Formula	Space group	System	Functional	Result
Ba3O2Te	Pmmn	-	r2SCAN+rVV10	D_calc 5.62 g/cm^3; energy relative to competing phases 85 meV atom⁻¹; E_coh 5.02 eV/atom
Pt8AsS15	P2/m	temperature: 300	DFT (r2SCAN)	average lattice thermal conductivity κ_L at 300 K without isotope scattering (Boltzmann transport equation, r2SCAN) 48.49 W m-1 K-1; relative weight of four-phonon processes in the scattering of heat-conducting phonons at 300 K (r2SCAN Boltzmann transport) 7.2 %; thermal-conductivity-weighted median phonon mean free path at 300 K from r2SCAN BTE calculations 206.2 nm